DFT results

scalar-relativistic LDA gives an isolated pair of neutral La and Os atoms (lowest electronic state found, relative to the separate atoms) (remark: not checked against measurements; lacks spin-orbit coupling, which matters here) an interaction energy (1.1 Å apart) of 186.2 eV, an interaction energy (1.2 Å apart) of 111.7 eV, an interaction energy (1.3 Å apart) of 65.49 eV, an interaction energy (1.4 Å apart) of 36.54 eV, an interaction energy (1.5 Å apart) of 18.33 eV and an interaction energy (1.6 Å apart) of 6.940 eV. scalar-relativistic CCSD(T) gives the isolated neutral Br–Re diatomic system (lowest-lying state found, measured from the free-atom dissociation limit) (remark: not checked against measurements) an interaction energy (0.5 Å apart) of 3098.9 eV, an interaction energy (0.6 Å apart) of 1618.5 eV, an interaction energy (0.7 Å apart) of 906.8 eV, an interaction energy (0.8 Å apart) of 542.1 eV, an interaction energy (0.9 Å apart) of 336.4 eV and an interaction energy (1 Å apart) of 213.0 eV. scalar-relativistic r2SCAN predicts that the isolated neutral O–W diatomic system (lowest-lying state found, measured from the free-atom dissociation limit) (remark: not checked against measurements; lacks spin-orbit coupling, which matters here) has an interaction energy (1.4 Å apart) of -3.589 eV and an interaction energy (1.5 Å apart) of -5.873 eV. scalar-relativistic r2SCAN gives an isolated pair of neutral B and Hg atoms (lowest electronic state found, relative to the separate atoms) (remark: not checked against measurements) an interaction energy (1.1 Å apart) of 31.94 eV, an interaction energy (1.2 Å apart) of 20.31 eV, an interaction energy (1.3 Å apart) of 12.83 eV, an interaction energy (1.4 Å apart) of 7.944 eV, an interaction energy (1.5 Å apart) of 4.747 eV and an interaction energy (1.6 Å apart) of 2.666 eV. scalar-relativistic MP2 predicts that the isolated neutral As–Au diatomic system (lowest-lying state found, measured from the free-atom dissociation limit) (remark: not checked against measurements) has an interaction energy (1.1 Å apart) of 133.2 eV, an interaction energy (1.2 Å apart) of 82.56 eV, an interaction energy (1.3 Å apart) of 51.01 eV, an interaction energy (1.4 Å apart) of 31.13 eV, an interaction energy (1.5 Å apart) of 18.48 eV and an interaction energy (1.6 Å apart) of 10.39 eV. scalar-relativistic Hartree-Fock predicts that an isolated pair of neutral C and Na atoms (lowest electronic state found, relative to the separate atoms) (remark: not checked against measurements) has an interaction energy (0.3 Å apart) of 742.8 eV, an interaction energy (0.35 Å apart) of 526.8 eV, an interaction energy (0.4 Å apart) of 377.5 eV, an interaction energy (0.45 Å apart) of 273.7 eV, an interaction energy (0.5 Å apart) of 201.0 eV and an interaction energy (0.6 Å apart) of 112.8 eV. scalar-relativistic ωB97M-V gives an isolated pair of neutral H and Sb atoms (lowest electronic state found, relative to the separate atoms) (remark: not checked against measurements) an interaction energy (0.6 Å apart) of 70.76 eV, an interaction energy (0.7 Å apart) of 43.44 eV, an interaction energy (0.8 Å apart) of 26.82 eV, an interaction energy (0.9 Å apart) of 16.10 eV, an interaction energy (1 Å apart) of 9.063 eV and an interaction energy (1.1 Å apart) of 4.450 eV. scalar-relativistic ωB97M-V predicts that the isolated neutral P–I diatomic system (lowest-lying state found, measured from the free-atom dissociation limit) (remark: not checked against measurements) has an interaction energy (0.25 Å apart) of 8373.4 eV, an interaction energy (0.3 Å apart) of 5592.6 eV, an interaction energy (0.35 Å apart) of 3837.6 eV, an interaction energy (0.4 Å apart) of 2696.1 eV, an interaction energy (0.45 Å apart) of 1956.4 eV and an interaction energy (0.5 Å apart) of 1463.4 eV. scalar-relativistic ωB97M-V predicts that the isolated neutral P–Mn diatomic system (lowest-lying state found, measured from the free-atom dissociation limit) (remark: not checked against measurements) has an interaction energy (1.8 Å apart) of 0.083 eV and an interaction energy (2 Å apart) of -0.897 eV. scalar-relativistic r2SCAN gives the isolated neutral Co–Pd diatomic system (lowest-lying state found, measured from the free-atom dissociation limit) (remark: not checked against measurements; r2SCAN's free Co atom has a configuration that isn't the lowest in CCSD(T)) an interaction energy (1.5 Å apart) of 9.069 eV, an interaction energy (1.6 Å apart) of 4.574 eV, an interaction energy (1.8 Å apart) of -0.229 eV and an interaction energy (2 Å apart) of -2.013 eV. scalar-relativistic ωB97M-V gives the isolated neutral Ne–Sr diatomic system (lowest-lying state found, measured from the free-atom dissociation limit) (remark: not checked against measurements) an interaction energy (0.2 Å apart) of 7319.6 eV, an interaction energy (0.25 Å apart) of 4611.0 eV, an interaction energy (0.3 Å apart) of 3024.0 eV, an interaction energy (0.35 Å apart) of 2060.5 eV, an interaction energy (0.4 Å apart) of 1457.8 eV and an interaction energy (0.45 Å apart) of 1067.6 eV. scalar-relativistic CCSD(T) predicts that the isolated neutral S–Co diatomic system (lowest-lying state found, measured from the free-atom dissociation limit) (remark: not checked against measurements) has an interaction energy (0.6 Å apart) of 483.5 eV, an interaction energy (0.7 Å apart) of 275.1 eV, an interaction energy (0.8 Å apart) of 154.1 eV, an interaction energy (0.9 Å apart) of 89.41 eV, an interaction energy (1 Å apart) of 54.02 eV and an interaction energy (1.1 Å apart) of 33.14 eV. scalar-relativistic r2SCAN predicts that the isolated neutral Na–Ba diatomic system (lowest-lying state found, measured from the free-atom dissociation limit) (remark: not checked against measurements) has an interaction energy (3 Å apart) of 0.154 eV, an interaction energy (3.25 Å apart) of -0.176 eV and an interaction energy (3.5 Å apart) of -0.358 eV. scalar-relativistic ωB97M-V gives an isolated pair of neutral Ne and Zr atoms (lowest electronic state found, relative to the separate atoms) (remark: not checked against measurements) an interaction energy (0.2 Å apart) of 7646.8 eV, an interaction energy (0.25 Å apart) of 4786.7 eV, an interaction energy (0.3 Å apart) of 3127.0 eV, an interaction energy (0.35 Å apart) of 2129.8 eV, an interaction energy (0.4 Å apart) of 1509.6 eV and an interaction energy (0.45 Å apart) of 1107.1 eV. scalar-relativistic LDA predicts that the isolated neutral Cl–Br diatomic system (lowest-lying state found, measured from the free-atom dissociation limit) (remark: not checked against measurements) has an interaction energy (1.1 Å apart) of 69.85 eV, an interaction energy (1.2 Å apart) of 43.50 eV, an interaction energy (1.3 Å apart) of 26.14 eV, an interaction energy (1.4 Å apart) of 14.84 eV, an interaction energy (1.5 Å apart) of 7.575 eV and an interaction energy (1.6 Å apart) of 2.948 eV. scalar-relativistic r2SCAN gives the isolated neutral Be–Xe diatomic system (lowest-lying state found, measured from the free-atom dissociation limit) (remark: not checked against measurements) an interaction energy (0.4 Å apart) of 895.3 eV, an interaction energy (0.45 Å apart) of 671.6 eV, an interaction energy (0.5 Å apart) of 512.1 eV, an interaction energy (0.6 Å apart) of 306.8 eV, an interaction energy (0.7 Å apart) of 190.8 eV and an interaction energy (0.8 Å apart) of 124.7 eV.